Computed values

| formula | symmetry | functional | separation ΔE between the top valence band and the next lower band at the hole band edge [eV] |
|---|---|---|---|
| ZnGaAlS4 | I-4, tetragonal | a calculation of effective masses (r²SCAN on HSE06's structure, without spin-orbit coupling) | 0.04 |
| Mg3SeS2 | Cc, monoclinic | a calculation of effective masses (r²SCAN on HSE06's structure, without spin-orbit coupling) | 0.08 |
| LiCl | P6_3mc, hexagonal | a calculation of effective masses (r²SCAN on HSE06's structure, without spin-orbit coupling) | 0.08 |
| pyrite-type MgTe2 | Pa-3 | a calculation of effective masses (r²SCAN on HSE06's structure, without spin-orbit coupling) | 0.22 |
| Ca4Bi2O9 | P-3c1, trigonal | a calculation of effective masses (r²SCAN on HSE06's structure, without spin-orbit coupling) | 0.11 |
| HgGa4Sb4Te | R3m, rhombohedral | a calculation of effective masses (r²SCAN on HSE06's structure, without spin-orbit coupling) | 0.00 |
| ordered CdSe0.875S0.125 | F-43m, cubic | a calculation of effective masses (r²SCAN on HSE06's structure, without spin-orbit coupling) | 0.00 |
| ordered In0.5Al0.5Te | I4/mcm, tetragonal | a calculation of effective masses (r²SCAN on HSE06's structure, without spin-orbit coupling) | 1.02 |
| Li2Ti4O9 | P-3c1 | a calculation of effective masses (r²SCAN on HSE06's structure, without spin-orbit coupling) | 0.00 |
| GeSe2 | I-42d, tetragonal | a calculation of effective masses (r²SCAN on HSE06's structure, without spin-orbit coupling) | 0.37 |